With r2SCAN meta-GGA, we obtain for a (100) slab of Zn2HfO4 (zinc hafnium oxide) (space group C2/m) (Zn-terminated, with O beneath) a mean in-plane tensile surface stress of -0.1 N/m.

With r2SCAN+rVV10 with HSE06 band edges, we obtain for an Ag_Sn center in Ag2SnSe3 (silver tin selenide) (space group Imm2) (under the most favorable growth conditions for the defect) a defect formation energy ΔHD,q (q = +1, EF = EV) of 2.08 eV, a defect formation energy ΔHD,q (q = 0, EF = EV) of 1.51 eV, a defect formation energy ΔHD,q (q = -1, EF = EV) of 1.92 eV and a defect formation energy ΔHD,q (q = -2, EF = EV) of 2.05 eV.